| Crystal | Theory | Remark | log10 of the upper-bound first-order rate constant (s⁻¹) in the high-pressure limit at 200 °C | log10 of the upper-bound first-order rate constant (s⁻¹) in the high-pressure limit at 300 °C | log10 of the upper-bound first-order rate constant (s⁻¹) in the high-pressure limit at 400 °C |
|---|---|---|---|---|---|
| gas-phase reaction W(CO)5(PF3) → W(CO)5 + PF3 | a collision-limit estimate on ωB97M(2)//PBE0-D3(BJ) | not checked against measurements | -2.4 | 1.3 | 3.9 |
| gas-phase reaction WCp2H2 → WCpH2 + Cp | a collision-limit estimate on CCSD(T)//PBE0-D3(BJ) | not checked against measurements; a ground state's spin is unsure | -37.3 | -26.7 | -19.3 |